formula, system, theory, remark, result
"p(2×2)-O/Ir(111) (0.25 ML, fcc hollow)", "C atom (in C4H10Al; bonded to 2 H, C and Al, and to Ir of the surface) of reacted AlEt3 (split into C4H10Al (on Ir and O) and C2H5 (on O)), 0.98 nm⁻² coverage", r²SCAN ΔSCF on r²SCAN+rVV10 geometries, not checked against measurements; other products may be lower, "core-level C 1s binding-energy shift (relative to C bonded to 2 H, C and Al in gaseous AlEt3, after adding the adsorbate-free surface's work function) 0.09 eV; initial-state part of the C 1s shift (relative to C bonded to 2 H, C and Al in gaseous AlEt3, after adding the adsorbate-free surface's work function) 2.78 eV; final-state (screening) part of the C 1s shift (relative to C bonded to 2 H, C and Al in gaseous AlEt3, after adding the adsorbate-free surface's work function) -2.69 eV"
gaseous ZrCl3(SMe)⁺, "doublet, cation of: trichloro(methanethiolato)zirconium", ωB97X-D3(BJ), -, Zr-Cl distance (center to ligand) 2.282 Å; Zr-S distance 2.608 Å; smallest Cl-Zr-Cl angle 115 degrees; largest Cl-Zr-Cl angle 117 degrees; smallest Cl-Zr-S angle 100 degrees; largest Cl-Zr-S angle 105 degrees
amorphous In-Ga-Zn oxide (In:Ga:Zn = 2:1:2), "O atom (bonded to 1 In, 1 Ga and 2 Zn at 1.87 to 2.23 Å), defect-free, quenched sample 4", HSE06 on r²SCAN geometries, "such values missed their lab check; a learned potential made the glass; the sign means little, as η is near 1", quadrupole coupling C_Q of ¹⁷O -1.48 MHz
isolated neutral He–Al diatomic system, "head-on approach along the lowest potential curve found, at the stated c.m. energy", scalar-relativistic LDA, not checked against measurements, distance of closest approach (at 1000 eV) 0.1589 Å; distance of closest approach (at 3000 eV) 0.0783 Å